r²SCAN0 gives Mg$_2$AsN$_3$ [#36] a calculated E$_{gap}$ of 5.19 eV.